Compound  Case  Method  Remark  Result
gas-phase reaction AlMeF2 → AlF2 + Me  -  PBE0-D3(BJ)  not checked against measurements  bond dissociation enthalpy at 298 K 343.7 kJ/mol; reaction entropy at 298 K and 1 bar 153 J/(mol K)
gas-phase reaction Nb(O)H3 → Nb(O)H2 + H  -  CCSD(T)//PBE0-D3(BJ)  not checked against measurements  bond dissociation enthalpy at 298 K 291.9 kJ/mol
gas-phase reaction SbH2Cl → SbH2 + Cl  -  r2SCAN-D4//PBE0-D3(BJ)  -  bond dissociation enthalpy at 298 K 315.7 kJ/mol
gas-phase reaction Ir(allyl)(C2H4)2 → Ir(allyl)(C2H4) + C2H4  -  r2SCAN-D4//PBE0-D3(BJ)  not checked against measurements  bond dissociation enthalpy at 298 K 160.4 kJ/mol
gas-phase reaction Sn(iPrCp)2 → Sn(iPrCp) + iPrCp  -  r2SCAN-D4//PBE0-D3(BJ)  not checked against measurements  bond dissociation enthalpy at 298 K 250.0 kJ/mol
the gas-phase reaction Pt(CO)3(PEt3) → Pt(CO)3 + PEt3  -  r2SCAN-D4//PBE0-D3(BJ)  not checked against measurements  bond dissociation enthalpy at 298 K 132.2 kJ/mol
gas-phase reaction As(NMe2) → As + NMe2  -  ωB97M-V//PBE0-D3(BJ)  not checked against measurements; spin-contaminated; a ground state's spin is unsure  bond dissociation enthalpy at 298 K 214.1 kJ/mol; Gibbs energy of reaction at 298 K and 1 bar 172 kJ/mol; Gibbs energy of reaction at 500 K and 1 bar 144 kJ/mol; Gibbs energy of reaction at 700 K and 1 bar 116 kJ/mol
gas-phase reaction AlEt3(NH3) → AlEt3 + NH3  -  ωB97M-V//PBE0-D3(BJ) in PySCF  this method missed its lab check  bond dissociation enthalpy at 298 K 99.0 kJ/mol
gas-phase reaction NiMe2(tmeda) → NiMe(tmeda) + Me  tmeda: tetramethylethylenediamine  CCSD(T)//PBE0-D3(BJ)  -  bond dissociation enthalpy at 298 K 227.8 kJ/mol
gas-phase reaction IrF4 → IrF3 + F  -  CCSD(T)//PBE0-D3(BJ)  not checked against measurements; the program warned about an electronic state  bond dissociation enthalpy at 298 K 374.6 kJ/mol
gas-phase reaction SiH2(NHtBu)2 → SiH2(NHtBu) + NHtBu  -  ωB97M-V//PBE0-D3(BJ)  not checked against measurements  bond dissociation enthalpy at 298 K 425.4 kJ/mol; Gibbs energy of reaction at 298 K and 1 bar 363 kJ/mol; Gibbs energy of reaction at 500 K and 1 bar 319 kJ/mol; Gibbs energy of reaction at 700 K and 1 bar 274 kJ/mol
gas-phase reaction PdI → Pd + I  -  r2SCAN-D4//PBE0-D3(BJ)  not checked against measurements  bond dissociation enthalpy at 298 K 224.9 kJ/mol
gas-phase reaction AsCl2(NiPr2) → AsCl2 + NiPr2  -  PBE0-D3(BJ)  not checked against measurements  bond dissociation enthalpy at 298 K 236.3 kJ/mol; reaction entropy at 298 K and 1 bar 196 J/(mol K)
gas-phase reaction TaF5(OH2) → TaF5 + H2O  -  r2SCAN-D4//PBE0-D3(BJ)  not checked against measurements  bond dissociation enthalpy at 298 K 86.6 kJ/mol
gas-phase reaction TiEt → Ti + Et  -  r2SCAN-D4//PBE0-D3(BJ)  a ground state's spin is unsure  bond dissociation enthalpy at 298 K 237.7 kJ/mol
gas-phase reaction RhCp(CO)(NMe3) → RhCp(CO) + NMe3  -  PBE0-D3(BJ)  not checked against measurements; a ground state's spin is unsure  bond dissociation enthalpy at 298 K 136.5 kJ/mol; reaction entropy at 298 K and 1 bar 180 J/(mol K)
gas-phase reaction AlMe2Cl(NH3) → AlMe2Cl + NH3  -  ωB97M(2)//PBE0-D3(BJ)  this method missed its lab check  bond dissociation enthalpy at 298 K 112.5 kJ/mol
gas-phase reaction Ga(hfac)3 → Ga(hfac)2 + hfac  hfac: hexafluoroacetylacetonato  ωB97M(2)//PBE0-D3(BJ)  not checked against measurements  bond dissociation enthalpy at 298 K 405.1 kJ/mol
gas-phase reaction Ga(tfac)3 → Ga(tfac)2 + tfac  tfac: trifluoroacetylacetonato  ωB97M-V//PBE0-D3(BJ)  not checked against measurements  bond dissociation enthalpy at 298 K 405.1 kJ/mol; Gibbs energy of reaction at 298 K and 1 bar 341 kJ/mol; Gibbs energy of reaction at 500 K and 1 bar 293 kJ/mol; Gibbs energy of reaction at 700 K and 1 bar 246 kJ/mol
gas-phase reaction WCl(OH)5 → W(OH)5 + Cl  -  CCSD(T)//PBE0-D3(BJ)  -  bond dissociation enthalpy at 298 K 270.3 kJ/mol
gas-phase reaction RhCp(CO)2 → Rh(CO)2 + Cp  -  r2SCAN-D4//PBE0-D3(BJ)  not checked against measurements  bond dissociation enthalpy at 298 K 364.7 kJ/mol
the gas-phase reaction ZnF2 → ZnF + F  -  ωB97M(2)//PBE0-D3(BJ)  -  bond dissociation enthalpy at 298 K 497.4 kJ/mol
gas-phase reaction SnMe3(dmae) → SnMe3 + dmae  dmae: 2-dimethylaminoethoxo  ωB97M(2)//PBE0-D3(BJ)  not checked against measurements  bond dissociation enthalpy at 298 K 360.6 kJ/mol
gas-phase reaction Sn(thd)2 → Sn(thd) + thd  thd: 2,2,6,6-tetramethyl-3,5-heptanedionato  PBE0-D3(BJ)  not checked against measurements  bond dissociation enthalpy at 298 K 357.0 kJ/mol; reaction entropy at 298 K and 1 bar 233 J/(mol K)